trigonal Sc<sub>3</sub>CNS (P-3m1, trigonal) by r2SCAN → average interband ε₂ between 800 and 2500 nm 7.8
YCrMnSi2 (I-4m2) by r2SCAN → average interband ε₂ between 800 and 2500 nm 18
tetragonal ZrPd<sub>6</sub>Pt<sub>2</sub> (P4<sub>2</sub>/mnm, tetragonal) by r2SCAN → average interband ε₂ between 800 and 2500 nm 45
tetragonal BaZn<sub>2</sub>GaSi (I4mm, tetragonal) by r2SCAN → average interband ε₂ between 800 and 2500 nm 20
orthorhombic Ni<sub>6</sub>Cu<sub>5</sub>As (Immm, orthorhombic) by r2SCAN → average interband ε₂ between 800 and 2500 nm 41
rhombohedral Hf<sub>2</sub>Zr<sub>3</sub>P<sub>2</sub>Te<sub>4</sub> (R-3m, rhombohedral) by r2SCAN+rVV10 → average interband ε₂ between 800 and 2500 nm 29
Sr2Pd5Cu2Sb (P4/mbm) by r2SCAN → average interband ε₂ between 800 and 2500 nm 24
ThRhGa (P-62m) by r2SCAN → average interband ε₂ between 800 and 2500 nm 42